SG4 run on AuIrO2 (P63/mmc, #194) finished: B0 = 200 GPa
PET-OMat-S (machine-learned potential) run on SrAu2ZnGa (I-4m2, #119) finished: B0 = 61 GPa
PBEsol run on BaBSe3 (P1, #1) finished: B0 = 25 GPa
HSE06 run on Hf3N (P6322, #182) finished: B0 = 164 GPa
PBEsol run on MgZn2S2Se (Imm2, #44) finished: B0 = 66 GPa
PET-MAD-S 1.6 (machine-learned potential) run on Li3Ag2AuAt6 (P31m) finished: B0 = 19 GPa
PBEsol run on Zr4TiHfN6 (P3m1, #156) finished: B0 = 272 GPa
LDA run on Bi4Te4SeS (P2/m, #10) finished: B0 = 40 GPa
PBEsol run on Hf2VCN2 (Imm2, #44) (remark: not the ground state; doubtful) finished: B0 = 269 GPa
PBEsol run on TaTiC (Pmmn, #59) finished: B0 = 209 GPa
HSEsol run on NbIrCo2 (P4/mmm, #123) finished: B0 = 311 GPa
PBEsol run on SiSO (I212121, #24) finished: B0 = 31 GPa
PBEsol run on Ba4Cu2AsP (P2/m) finished: B0 = 23 GPa
PET-MAD-S 1.6 (machine-learned potential) run on HfZr2MoN4 (P-6m2, #187) finished: B0 = 234 GPa
PBEsol run on cubic SnHfO3 finished: B0 = 177 GPa
PBEsol run on ZrWIr6 (P4/mmm, #123) finished: B0 = 337 GPa